Calculations on WCoPt (Imm2) with HSEsol yield an electronic density of states near the Fermi level (within about 0.4 eV) of 0.497 states/eV per atom.
With HISS, we obtain for Ba₂CaMg₃ (#123) an electronic density of states near the Fermi level (within about 0.4 eV) of 0.763 states/eV per atom.